r2SCAN+rVV10 predicts that a freestanding (111)-oriented monoclinic Hf0.5Zr0.5O2 (P21/c) thin film with a thickness of 6 cation layers (Hf and Zr in alternate planes, bare, doped with 2 Gd for Hf and 1 O vacancy per 49 Å² cell, dopants in the outermost cation layer) (remark: this method missed its lab check) has an energy change on dopant segregation from the film center (negative if energetically preferred) of -1.116 eV per Gd. one-shot HSE06 on r2SCAN+rVV10 orbitals and geometries predicts that a free-standing (111) film of 6 cation layers cut from polar orthorhombic (Pca21) HfO2 (polar axis c, with 1 × (OH⁻ added on the positive face and H⁺ added on the negative face), doped with 2 Gd for Hf and 1 O vacancy per 45 Å² cell, dopants in the outermost cation layer at the polarization's positive face) (remark: the same calculation in r2SCAN+rVV10 missed its lab check; includes a lasting rearrangement of the host; the doped film is only metastable with the dopants in the middle) has an energy change on dopant segregation from the film center (negative if energetically preferred) of -1.259 eV per Gd.